DFT results

[r2SCAN+rVV10] Rb2CuMgCl5 [Cmc2_1, #36]: a-axis electron effective mass = 0.37 m_e, effective electron mass in the c direction = 0.45 m_e, b-axis electron effective mass = 0.48 m_e
[r2SCAN+U] LiCdMoF6 [P-31c, #163]: effective mass of conduction electrons within the a–b plane = 0.61 m_e, effective electron mass in the c direction = 0.60 m_e
[r2SCAN+rVV10] NaLa5Se8 [I-4]: effective mass of conduction electrons within the a–b plane = 0.67 m_e, effective electron mass in the c direction = 1.1 m_e
[r2SCAN+rVV10] In3PTe3 [Pmn2_1, #31]: a-axis electron effective mass = 0.082 m_e, effective electron mass in the c direction = 0.13 m_e, b-axis electron effective mass = 0.13 m_e
[r2SCAN+U] Ra2CeNbO6 [C2/m, #12]: conduction-band effective mass 3° off the bc-plane normal = 1.1 m_e, me* perpendicular to that axis = 0.68 m_e
[r2SCAN+rVV10] K2AuTaS4 [Fddd, #70]: a-axis electron effective mass = 0.95 m_e, b-axis electron effective mass = 1.4 m_e, effective electron mass in the c direction = 1.4 m_e
[r2SCAN meta-GGA] TiSn2O6 [P4_2/mnm, #136]: effective mass of conduction electrons within the a–b plane = 1.8 m_e, effective electron mass in the c direction = 0.60 m_e
[r2SCAN meta-GGA] CuAsO4 [C2/c]: effective mass mn* for electrons 4° away from [10−1] = 3.7 m_e, b-axis electron effective mass = 4.2 m_e, effective mass mn* for electrons 8° away from [101] = 6.8 m_e
[r2SCAN meta-GGA] ordered K1.5Li0.5CrO4 [P-3m1, #164]: effective mass of conduction electrons within the a–b plane = 8.1 m_e, effective electron mass in the c direction = 11 m_e
[r2SCAN+rVV10] C9H5N3 [P2_1/c, #14]: a-axis electron effective mass = 3.4 m_e, b-axis electron effective mass = 26 m_e, effective electron mass in the c direction = 26 m_e
[r2SCAN meta-GGA] Tl2Ca2O5 [Cmc21]: effective electron mass in the c direction = 0.28 m_e, b-axis electron effective mass = 0.41 m_e, a-axis electron effective mass = 0.43 m_e
[r2SCAN+rVV10] BaAg2SnTe3S [P1, #1]: electron m* at 14° relative to the c axis = 0.26 m_e, effective mass mn* for electrons 24° away from [1−10] = 0.40 m_e, me* at 16° from the (010) plane normal = 0.54 m_e